{"compound": "monoclinic hafnium dioxide", "space_group": "P21/c", "system": "N on the O site (N_O), 4e site, 3 Hf + 1 O neighbors, mean distance 2.19 Å", "method": "DD-RSH-CAM", "d_min(N–O), q = +2 [angstrom]": 1.38, "N displacement from the ideal lattice site, charge state +2 [angstrom]": 0.66, "d_min(N–O), q = +1 [angstrom]": 1.50, "N displacement from the ideal lattice site, charge state +1 [angstrom]": 0.54, "d_min(N–Hf), q = 0 [angstrom]": 2.11, "N displacement from the ideal lattice site, charge state 0 [angstrom]": 0.05}